First-principles data

formula; space group; method; computed E_CBM − E_VBM in the gapped spin channel [eV]
orthorhombic CsPuSF2; Cmcm; DFT-r2SCAN; 3.26
orthorhombic Sr3Mn2AmO8; Amm2; r²SCAN+U; 3.35
monoclinic LiCdZn2F8; C2/m; DFT-r2SCAN; 5.24
trigonal SrZnIO6; P312; DFT-r2SCAN; 3.41
monoclinic La3Mn4CmO12; Pm; r²SCAN+U; 3.66
monoclinic NaV2Cl6; C2/m; r²SCAN+U; 5.02
monoclinic Ce5Zr2O12; C2/m; r²SCAN+U; 4.19